DFT results

Crystal	Space group	Functional	Result
Sc2Co	No. 140	vdW-DF-cx	net magnetic moment μ 0.00 μ_B/atom
Sc5Si3	No. 193	optB88-vdW	atomic volume 19.5 Å³/atom